Computed values

[mTASK] Cd2Zn4S2Te3Se in Cm: electron effective mass = 0.19 mₑ
[PBEsol] ErSnGe in Cmcm: DOS near EF (about ±0.2 eV) = 2.696 states/eV per atom, spin polarization P close to the Fermi level = -82.17 %, largest single-site spin moment (m_max) = 2.558 Bohr magnetons
[optB88-vdW] Zn8S3Se3Te2 in P3m1, Bi substituting for Te (site 1 of 2), 1 in 6 (remark: doubtful: it includes the strain energy of another functional's geometry): substitutional energy = 1.70 eV
[r2SCAN0] NaRaIrH6 in F-43m: calculated largest spacing between adjacent energy levels near the Fermi level = 5.473 eV, calculated occupied-unoccupied gap = 5.473 eV
[HSE06] Mg5Ni3O8 in R-3m: calculated largest spacing between adjacent energy levels near the Fermi level = 4.924 eV, calculated occupied-unoccupied gap = 4.924 eV, largest single-site spin moment (m_max) = 1.698 Bohr magnetons
[MS0] D024 TiPt3 in P63/mmc, Cd substitutional on Pt (CdPt) (site 1 of 2), 1 out of 24 (remark: doubtful: it includes the strain energy of another functional's geometry): substitutional energy = 1.54 eV
[PET-OMAD-S (machine-learned potential)] RbLiCdS2 (010) surface in C2/m, d_slab = 8.4 Å: surface energy per unit area = 0.41 J m⁻²
[r2SCAN] Fe2Co5Ge (100) surface in Pbam, d_slab = 4.9 Å: electron work function = 4.36 eV